| crystal | symmetry | system | functional | average distance from each atom to its closest neighbor [Å] | z_max − z_min of the slab's atomic positions [Å] | shortest nearest-neighbor distance [Å] |
|---|---|---|---|---|---|---|
| Ba1 S2 Sn1(010) surface | P21/c, monoclinic | 6.0 Å thin film | PBEsol | 2.671 | 3.066 | 2.541 |
| Co1 Ge2 Ru1 V2(100) surface | Pmn21, orthorhombic | 7.6 Å thin film | PBEsol | 2.303 | 6.971 | 2.175 |